First-principles data

compound & symmetry & functional & remark & spin moment of Cr [μB] \\
\hline
K3Cr2P3S12 & P2_1/c & BEEF-vdW & it relaxed far from the starting structure & 2.73 \\
FeSi-type CrSi & - & r2SCAN & - & 1.82 \\
chromium carbide Cr7C3 & Pnma & revTPSS & - & 0.00 \\
uvarovite (Ca3Cr2Si3O12) & - & HSEsol & - & 2.44 \\